Relaxed structures from a DFT study of Na on Ga's site at the threading edge (a-type) dislocation in GaN (P63mc)

They can include metastable forms and reference structures, such as a clean host or a free molecule. Learned potentials proposed many of the starting structures, and made any amorphous part.

The defect in the dipole's cell (Ga339N340Na, net moment 2 μB), relaxed in r2SCAN:
680
Lattice="27.1075 0 -0.0001 1.6682 27.6389 -0.0003 0 0 10.3674" pbc="T T T"
Ga 19.451 0.186 0.004
Ga 22.809 0.193 0.002
Ga 16.055 0.341 0.004
Ga 26.215 0.359 0.003
Ga 2.518 0.544 0.003
Ga 12.665 0.529 0.002
Ga 5.915 0.699 0.002
Ga 9.278 0.695 0.002
Ga 17.821 2.949 -0.001
Ga 21.135 2.899 0
Ga 24.457 2.949 -0.001
Ga 0.723 3.097 0
Ga 4.141 3.294 0
Ga 7.604 3.466 0.001
Ga 4.559 17.344 -0.001
Ga 10.72 17.374 -0.001
Ga 18.431 19.774 0.01
Ga 26.979 19.88 -0.001
Ga 15.412 19.971 0.001
Ga 2.941 20.057 0.001
Ga 12.327 20.107 0.001
Ga 6.063 20.154 0.001
Ga 9.201 20.171 0
Ga 17.34 22.622 0.011
Ga 28.2 22.695 0.007
Ga 4.362 22.842 0.001
Ga 14.096 22.793 0
Ga 7.613 22.91 0
Ga 10.853 22.892 0
Ga 22.811 25.038 0.017
Ga 19.295 25.24 0.018
Ga 26.277 25.254 0.008
Ga 2.574 25.447 0.003
Ga 15.917 25.404 0.004
Ga 5.934 25.59 0.001
Ga 9.253 25.634 0.001
Ga 12.568 25.566 0.001
Ga 21.266 19.25 0.121
Ga 20.43 22.551 0.1
N 18.035 8.449 1.947
N 21.161 8.39 1.947
N 24.295 8.421 1.947
N 27.405 8.543 1.946
N 14.944 8.588 1.945
N 3.332 8.757 1.938
N 11.929 8.802 1.935
N 6.156 9.161 1.89
N 9.113 9.19 1.886
N 19.645 11.205 1.939
N 22.706 11.181 1.938
N 16.611 11.34 1.939
N 25.755 11.278 1.938
N 1.651 11.485 1.937
N 13.62 11.548 1.937
N 4.583 11.79 1.923
N 10.687 11.827 1.921
N 7.632 11.929 1.917
N 21.185 13.959 1.928
N 24.207 14.006 1.928
N 18.176 14.084 1.932
N 27.195 14.215 1.935
N 15.199 14.307 1.937
N 3.055 14.478 1.933
N 12.223 14.529 1.934
N 6.096 14.635 1.931
N 9.178 14.651 1.931
N 22.698 16.722 1.916
N 19.715 16.798 1.92
N 25.658 16.925 1.931
N 16.768 17.063 1.935
N 1.516 17.191 1.936
N 13.773 17.262 1.939
N 4.554 17.356 1.939
N 7.638 17.42 1.939
N 10.725 17.388 1.939
N 21.256 19.542 1.91
N 24.108 19.587 1.874
N 18.408 19.808 1.932
N 27.011 19.895 1.935
N 15.401 19.988 1.94
N 2.951 20.062 1.943
N 12.324 20.115 1.944
N 6.065 20.157 1.946
N 9.201 20.174 1.946
N 20.542 22.479 1.93
N 25.033 22.523 1.901
N 19.45 0.159 1.972
N 22.799 0.161 1.971
N 16.058 0.313 1.968
N 26.208 0.32 1.967
N 2.514 0.51 1.966
N 12.668 0.498 1.967
N 5.915 0.676 1.971
N 9.278 0.674 1.971
N 17.822 2.927 1.964
N 21.134 2.879 1.963
N 24.453 2.922 1.964
N 0.721 3.064 1.964
N 14.464 3.072 1.964
N 4.14 3.259 1.969
N 11.062 3.269 1.969
N 7.604 3.455 1.982
N 19.521 5.632 1.957
N 22.772 5.624 1.957
N 16.258 5.717 1.959
N 26.046 5.695 1.959
N 2.265 5.85 1.963
N 12.947 5.88 1.962
N 5.684 6.12 1.974
N 9.536 6.152 1.973
N 17.351 22.605 1.962
N 28.213 22.679 1.963
N 4.365 22.829 1.956
N 14.093 22.783 1.956
N 7.613 22.899 1.955
N 10.851 22.883 1.955
N 22.783 24.995 1.984
N 19.304 25.211 1.978
N 26.271 25.216 1.971
N 2.573 25.416 1.963
N 15.92 25.377 1.965
N 12.57 25.546 1.963
N 5.932 25.567 1.963
N 9.253 25.615 1.963
Na 22.696 21.472 2.361
Ga 19.471 2.016 2.593
Ga 22.797 2.019 2.593
Ga 16.11 2.152 2.595
Ga 26.17 2.16 2.595
Ga 2.468 2.346 2.597
Ga 12.723 2.34 2.596
Ga 5.9 2.532 2.6
Ga 9.304 2.533 2.599
Ga 21.144 4.725 2.592
Ga 17.87 4.773 2.591
Ga 24.423 4.767 2.592
Ga 0.637 4.899 2.593
Ga 14.562 4.91 2.592
Ga 4.03 5.092 2.598
Ga 11.18 5.108 2.596
Ga 7.598 5.318 2.635
Ga 19.58 7.475 2.592
Ga 22.738 7.466 2.592
Ga 25.892 7.534 2.593
Ga 16.44 7.557 2.592
Ga 1.902 7.673 2.594
Ga 13.343 7.703 2.593
Ga 4.928 7.882 2.595
Ga 10.338 7.91 2.592
Ga 21.169 10.226 2.591
Ga 18.088 10.287 2.591
Ga 24.259 10.257 2.591
Ga 15.047 10.431 2.59
Ga 27.321 10.381 2.591
Ga 3.221 10.596 2.588
Ga 12.054 10.641 2.587
Ga 6.139 10.953 2.587
Ga 9.138 10.976 2.586
Ga 19.649 13.033 2.587
Ga 22.709 13.006 2.587
Ga 25.757 13.109 2.587
Ga 16.625 13.177 2.587
Ga 1.648 13.324 2.587
Ga 13.642 13.392 2.586
Ga 4.614 13.602 2.589
Ga 10.671 13.637 2.589
Ga 7.64 13.726 2.589
Ga 21.187 15.774 2.58
Ga 24.229 15.824 2.58
Ga 18.172 15.911 2.583
Ga 27.212 16.049 2.587
Ga 15.209 16.15 2.586
Ga 3.077 16.304 2.589
Ga 12.216 16.355 2.589
Ga 6.11 16.452 2.591
Ga 9.174 16.468 2.59
Ga 19.776 18.628 2.569
Ga 22.695 18.552 2.568
Ga 25.608 18.763 2.582
Ga 16.848 18.907 2.585
Ga 1.467 19.023 2.59
Ga 13.827 19.096 2.589
Ga 4.529 19.183 2.591
Ga 7.636 19.247 2.591
Ga 10.747 19.216 2.59
Ga 18.958 21.588 2.597
Ga 26.628 21.684 2.591
Ga 15.673 21.807 2.587
Ga 2.773 21.883 2.589
Ga 12.444 21.944 2.588
Ga 6.005 21.985 2.589
Ga 9.226 22.005 2.589
Ga 20.963 24.213 2.598
Ga 24.591 24.266 2.603
Ga 17.561 24.431 2.586
Ga 28.033 24.496 2.589
Ga 14.203 24.615 2.589
Ga 4.287 24.658 2.59
Ga 7.602 24.734 2.591
Ga 10.894 24.719 2.59
Ga 22.79 26.891 2.591
Ga 19.383 27.036 2.602
Ga 26.208 27.057 2.598
Ga 2.518 27.246 2.595
Ga 15.99 27.213 2.594
Ga 5.913 27.407 2.594
Ga 12.607 27.39 2.593
Ga 9.262 27.461 2.594
Ga 7.643 8.445 2.717
N 24.423 4.785 4.55
N 16.449 7.55 4.537
N 19.582 7.472 4.54
N 22.737 7.466 4.54
N 25.885 7.533 4.538
N 1.885 7.666 4.533
N 13.366 7.687 4.532
N 4.896 7.859 4.523
N 10.377 7.881 4.52
N 7.646 8.151 4.51
N 21.168 10.215 4.533
N 24.263 10.245 4.532
N 18.083 10.271 4.533
N 15.041 10.41 4.532
N 27.328 10.366 4.531
N 3.229 10.58 4.528
N 12.047 10.619 4.527
N 6.155 10.91 4.505
N 9.125 10.934 4.503
N 19.638 13.01 4.525
N 22.714 12.988 4.524
N 25.771 13.091 4.525
N 16.609 13.153 4.528
N 1.659 13.31 4.529
N 13.626 13.368 4.529
N 4.629 13.58 4.521
N 10.656 13.613 4.521
N 7.641 13.705 4.517
N 21.176 15.734 4.511
N 24.237 15.797 4.511
N 18.153 15.881 4.519
N 15.197 16.126 4.529
N 27.2 16.051 4.527
N 3.08 16.29 4.529
N 12.205 16.336 4.53
N 6.112 16.439 4.528
N 9.169 16.454 4.528
N 22.669 18.458 4.479
N 19.74 18.563 4.493
N 25.52 18.796 4.521
N 16.852 18.881 4.526
N 1.432 19.018 4.535
N 13.83 19.082 4.535
N 4.517 19.178 4.537
N 7.632 19.242 4.537
N 10.746 19.208 4.537
N 2.74 21.893 4.549
N 12.457 21.948 4.547
N 5.996 21.993 4.547
N 9.228 22.01 4.546
N 19.468 2.035 4.559
N 22.802 2.046 4.558
N 16.117 2.162 4.559
N 26.172 2.192 4.556
N 2.469 2.38 4.559
N 12.726 2.364 4.56
N 5.902 2.556 4.569
N 9.304 2.553 4.569
N 21.144 4.737 4.55
N 17.872 4.784 4.55
N 0.633 4.923 4.551
N 14.571 4.922 4.552
N 4.026 5.12 4.561
N 11.187 5.13 4.56
N 7.603 5.328 4.594
N 19.046 21.557 4.559
N 26.528 21.716 4.556
N 15.711 21.807 4.551
N 21.065 24.201 4.575
N 24.581 24.333 4.565
N 17.589 24.445 4.556
N 28.02 24.532 4.554
N 14.213 24.632 4.554
N 4.283 24.681 4.553
N 10.897 24.735 4.553
N 7.602 24.751 4.553
N 22.795 26.932 4.566
N 19.404 27.021 4.571
N 26.211 27.092 4.561
N 15.996 27.232 4.559
N 2.518 27.28 4.558
N 5.915 27.434 4.559
N 12.608 27.412 4.56
N 9.264 27.482 4.56
N 22.986 21.493 4.928
Ga 19.45 0.184 5.185
Ga 22.809 0.199 5.186
Ga 16.07 0.318 5.186
Ga 26.214 0.358 5.187
Ga 2.516 0.543 5.186
Ga 12.671 0.522 5.185
Ga 5.915 0.698 5.185
Ga 9.279 0.693 5.185
Ga 17.821 2.947 5.183
Ga 21.135 2.898 5.183
Ga 24.458 2.951 5.183
Ga 0.722 3.097 5.183
Ga 14.469 3.091 5.182
Ga 4.141 3.293 5.184
Ga 11.063 3.299 5.182
Ga 7.605 3.465 5.185
Ga 19.523 5.64 5.18
Ga 22.772 5.635 5.18
Ga 16.263 5.725 5.178
Ga 26.043 5.709 5.179
Ga 2.259 5.865 5.175
Ga 12.955 5.886 5.173
Ga 5.685 6.147 5.172
Ga 9.533 6.181 5.169
Ga 18.037 8.44 5.181
Ga 21.162 8.386 5.181
Ga 24.295 8.416 5.181
Ga 27.402 8.534 5.182
Ga 14.949 8.572 5.181
Ga 3.324 8.741 5.181
Ga 11.939 8.778 5.179
Ga 6.19 9.107 5.161
Ga 9.086 9.134 5.158
Ga 19.64 11.188 5.181
Ga 22.709 11.168 5.181
Ga 16.602 11.32 5.181
Ga 25.764 11.265 5.181
Ga 1.659 11.471 5.179
Ga 13.611 11.525 5.178
Ga 4.604 11.765 5.176
Ga 10.669 11.799 5.175
Ga 7.634 11.905 5.173
Ga 21.181 13.932 5.179
Ga 24.217 13.99 5.179
Ga 18.163 14.059 5.179
Ga 27.201 14.212 5.177
Ga 15.185 14.283 5.178
Ga 3.07 14.461 5.18
Ga 12.207 14.507 5.18
Ga 6.102 14.621 5.18
Ga 9.171 14.636 5.179
Ga 22.696 16.676 5.17
Ga 19.706 16.754 5.177
Ga 16.76 17.041 5.177
Ga 25.628 16.955 5.168
Ga 1.511 17.182 5.183
Ga 13.765 17.243 5.182
Ga 4.553 17.345 5.183
Ga 7.636 17.411 5.183
Ga 10.719 17.375 5.183
Ga 23.918 19.716 5.16
Ga 18.439 19.782 5.168
Ga 26.932 19.895 5.18
Ga 15.421 19.973 5.181
Ga 2.919 20.057 5.184
Ga 12.33 20.108 5.184
Ga 6.054 20.154 5.184
Ga 9.199 20.171 5.184
Ga 21.096 22.313 5.198
Ga 24.709 22.488 5.179
Ga 17.446 22.6 5.17
Ga 28.145 22.694 5.172
Ga 4.344 22.84 5.182
Ga 14.12 22.789 5.18
Ga 7.608 22.908 5.183
Ga 10.858 22.891 5.182
Ga 22.804 25.065 5.185
Ga 19.356 25.152 5.183
Ga 26.27 25.248 5.187
Ga 2.568 25.443 5.186
Ga 15.938 25.387 5.183
Ga 5.931 25.587 5.184
Ga 9.254 25.632 5.184
Ga 12.575 25.562 5.183
Ga 21.242 19.313 5.302
N 2.516 0.512 7.15
N 17.823 2.923 7.148
N 21.133 2.877 7.147
N 24.454 2.924 7.148
N 0.722 3.066 7.148
N 14.468 3.065 7.148
N 19.521 5.631 7.141
N 22.772 5.624 7.141
N 16.259 5.715 7.143
N 26.046 5.696 7.142
N 2.265 5.851 7.146
N 12.948 5.877 7.146
N 18.035 8.448 7.131
N 21.161 8.39 7.131
N 24.295 8.421 7.13
N 27.404 8.543 7.129
N 14.944 8.588 7.129
N 3.332 8.758 7.121
N 11.929 8.801 7.119
N 6.156 9.162 7.074
N 9.114 9.19 7.07
N 19.644 11.204 7.122
N 22.705 11.18 7.121
N 16.611 11.341 7.123
N 25.754 11.279 7.122
N 1.65 11.486 7.12
N 13.62 11.548 7.121
N 4.583 11.791 7.106
N 10.687 11.827 7.105
N 7.632 11.929 7.101
N 21.182 13.955 7.111
N 24.204 14.008 7.112
N 18.177 14.086 7.116
N 27.192 14.215 7.116
N 15.199 14.306 7.121
N 3.053 14.48 7.117
N 12.223 14.529 7.117
N 6.095 14.636 7.115
N 9.177 14.651 7.115
N 22.684 16.716 7.091
N 19.719 16.807 7.105
N 25.648 16.922 7.101
N 16.766 17.061 7.118
N 1.51 17.194 7.122
N 13.772 17.261 7.122
N 4.551 17.357 7.122
N 7.637 17.421 7.123
N 10.725 17.388 7.123
N 21.245 19.597 7.118
N 24.078 19.579 7.081
N 18.395 19.792 7.105
N 26.996 19.899 7.116
N 15.399 19.986 7.123
N 2.946 20.065 7.125
N 12.322 20.115 7.128
N 6.063 20.157 7.129
N 9.2 20.174 7.129
N 20.528 22.476 7.065
N 24.965 22.504 7.135
N 17.353 22.608 7.131
N 28.224 22.697 7.125
N 4.368 22.832 7.136
N 14.094 22.784 7.136
N 7.613 22.9 7.138
N 10.852 22.884 7.138
N 2.577 25.421 7.146
N 15.927 25.371 7.147
N 12.571 25.545 7.146
N 5.933 25.568 7.146
N 9.253 25.615 7.147
N 19.453 0.153 7.156
N 22.802 0.164 7.156
N 16.069 0.294 7.151
N 26.213 0.327 7.15
N 12.671 0.494 7.15
N 5.915 0.677 7.154
N 9.279 0.673 7.155
N 4.141 3.26 7.152
N 11.063 3.268 7.152
N 7.605 3.455 7.166
N 5.685 6.12 7.158
N 9.537 6.151 7.156
N 22.797 25.004 7.169
N 19.334 25.153 7.153
N 26.281 25.23 7.151
Ga 22.655 18.518 7.749
Ga 18.898 21.564 7.724
Ga 19.47 2.013 7.777
Ga 22.798 2.021 7.777
Ga 16.115 2.143 7.776
Ga 26.172 2.164 7.778
Ga 2.47 2.348 7.78
Ga 12.724 2.337 7.779
Ga 5.901 2.533 7.783
Ga 9.304 2.532 7.782
Ga 21.144 4.724 7.775
Ga 17.87 4.771 7.775
Ga 24.423 4.768 7.776
Ga 0.638 4.9 7.777
Ga 14.563 4.906 7.774
Ga 4.03 5.093 7.782
Ga 11.18 5.107 7.779
Ga 7.598 5.318 7.819
Ga 19.58 7.474 7.776
Ga 22.738 7.466 7.776
Ga 25.892 7.535 7.776
Ga 16.44 7.556 7.776
Ga 1.902 7.674 7.778
Ga 13.344 7.702 7.776
Ga 4.928 7.883 7.778
Ga 10.338 7.91 7.776
Ga 21.169 10.225 7.774
Ga 18.088 10.286 7.775
Ga 24.259 10.257 7.775
Ga 15.047 10.431 7.774
Ga 27.32 10.382 7.775
Ga 3.22 10.597 7.772
Ga 12.054 10.641 7.77
Ga 6.139 10.954 7.771
Ga 9.138 10.976 7.769
Ga 19.647 13.03 7.771
Ga 22.708 13.005 7.77
Ga 25.755 13.109 7.77
Ga 16.625 13.178 7.771
Ga 1.646 13.324 7.77
Ga 13.641 13.391 7.77
Ga 4.613 13.603 7.773
Ga 10.67 13.636 7.772
Ga 7.639 13.726 7.772
Ga 21.182 15.765 7.765
Ga 24.222 15.824 7.764
Ga 18.173 15.914 7.765
Ga 27.206 16.046 7.767
Ga 15.208 16.148 7.769
Ga 3.073 16.306 7.774
Ga 12.215 16.355 7.773
Ga 6.108 16.453 7.774
Ga 9.173 16.468 7.774
Ga 19.767 18.634 7.754
Ga 25.625 18.73 7.764
Ga 16.839 18.899 7.769
Ga 1.465 19.026 7.773
Ga 13.824 19.095 7.772
Ga 4.527 19.184 7.774
Ga 7.635 19.247 7.774
Ga 10.746 19.216 7.773
Ga 26.693 21.707 7.765
Ga 15.666 21.806 7.757
Ga 2.782 21.888 7.769
Ga 12.443 21.944 7.769
Ga 6.007 21.986 7.771
Ga 9.227 22.005 7.772
Ga 21.018 24.231 7.788
Ga 24.626 24.298 7.79
Ga 17.561 24.427 7.769
Ga 28.04 24.51 7.776
Ga 14.203 24.615 7.771
Ga 4.29 24.661 7.774
Ga 7.602 24.734 7.774
Ga 10.894 24.719 7.773
Ga 22.797 26.897 7.781
Ga 19.394 27.014 7.769
Ga 26.217 27.064 7.778
Ga 15.991 27.209 7.775
Ga 2.521 27.251 7.778
Ga 5.914 27.408 7.777
Ga 12.607 27.389 7.776
Ga 9.263 27.461 7.777
Ga 7.642 8.446 7.901
Ga 23.733 21.253 7.858
N 19.469 2.035 9.742
N 22.8 2.042 9.742
N 16.112 2.175 9.739
N 26.173 2.194 9.74
N 2.47 2.381 9.743
N 12.723 2.368 9.743
N 21.145 4.737 9.734
N 17.873 4.785 9.734
N 24.422 4.784 9.734
N 0.633 4.923 9.735
N 14.569 4.926 9.734
N 4.026 5.12 9.744
N 11.186 5.132 9.743
N 19.583 7.472 9.723
N 22.737 7.466 9.723
N 25.885 7.532 9.721
N 16.449 7.551 9.721
N 1.886 7.665 9.716
N 13.365 7.689 9.715
N 4.897 7.858 9.707
N 10.377 7.882 9.704
N 7.647 8.15 9.694
N 21.168 10.215 9.716
N 24.263 10.244 9.716
N 18.083 10.271 9.717
N 15.042 10.41 9.715
N 27.329 10.363 9.715
N 3.232 10.576 9.711
N 12.048 10.62 9.71
N 6.157 10.909 9.689
N 9.126 10.934 9.686
N 19.639 13.011 9.709
N 22.714 12.987 9.708
N 25.774 13.085 9.708
N 16.61 13.154 9.711
N 1.667 13.301 9.711
N 13.627 13.368 9.713
N 4.633 13.577 9.705
N 10.657 13.612 9.704
N 7.642 13.704 9.7
N 21.18 15.738 9.697
N 24.248 15.79 9.695
N 18.153 15.883 9.701
N 27.223 16.026 9.707
N 15.197 16.127 9.713
N 3.091 16.284 9.712
N 12.205 16.335 9.713
N 6.117 16.437 9.711
N 9.171 16.453 9.712
N 22.704 18.443 9.655
N 19.736 18.573 9.674
N 25.612 18.727 9.687
N 16.85 18.886 9.712
N 1.469 19.008 9.715
N 13.826 19.08 9.718
N 4.531 19.175 9.719
N 7.637 19.24 9.72
N 10.747 19.206 9.72
N 23.479 21.346 9.704
N 18.922 21.584 9.698
N 26.656 21.704 9.719
N 15.673 21.808 9.725
N 2.775 21.893 9.729
N 12.447 21.947 9.729
N 6.007 21.993 9.729
N 9.228 22.01 9.729
N 20.997 24.246 9.742
N 17.564 24.458 9.741
N 28.032 24.533 9.742
N 14.204 24.635 9.737
N 4.289 24.683 9.737
N 10.895 24.736 9.736
N 7.603 24.752 9.736
N 19.388 27.058 9.737
N 26.216 27.095 9.744
N 15.989 27.243 9.741
N 2.521 27.284 9.741
N 5.916 27.436 9.743
N 12.605 27.415 9.743
N 9.263 27.483 9.743
N 5.902 2.557 9.753
N 9.303 2.555 9.752
N 7.603 5.329 9.777
N 24.606 24.329 9.75
N 22.791 26.914 9.754
Ga 6.191 9.105 10.345
Ga 9.087 9.135 10.341
Ga 14.465 3.098 10.366
Ga 11.061 3.302 10.366
Ga 19.523 5.641 10.364
Ga 22.772 5.635 10.364
Ga 16.263 5.726 10.361
Ga 26.043 5.708 10.362
Ga 2.259 5.865 10.359
Ga 12.954 5.889 10.356
Ga 5.686 6.146 10.355
Ga 9.532 6.182 10.352
Ga 18.037 8.44 10.365
Ga 21.162 8.386 10.365
Ga 24.295 8.415 10.365
Ga 27.402 8.531 10.366
Ga 14.949 8.573 10.365
Ga 3.326 8.738 10.365
Ga 11.939 8.779 10.363
Ga 19.64 11.189 10.365
Ga 22.709 11.167 10.365
Ga 16.602 11.321 10.364
Ga 25.765 11.261 10.365
Ga 1.662 11.465 10.363
Ga 13.611 11.525 10.362
Ga 4.605 11.763 10.359
Ga 10.67 11.799 10.358
Ga 7.635 11.905 10.357
Ga 21.182 13.933 10.364
Ga 24.221 13.983 10.363
Ga 18.163 14.059 10.363
Ga 27.21 14.198 10.362
Ga 15.185 14.283 10.362
Ga 3.074 14.457 10.363
Ga 12.208 14.507 10.363
Ga 6.104 14.62 10.363
Ga 9.172 14.635 10.363
Ga 22.709 16.666 10.366
Ga 19.703 16.752 10.363
Ga 25.66 16.92 10.365
Ga 16.758 17.04 10.363
Ga 1.523 17.173 10.364
Ga 13.764 17.241 10.366
Ga 7.639 17.411 10.366
Ga 24.043 19.623 10.362
Ga 24.896 22.471 10.355
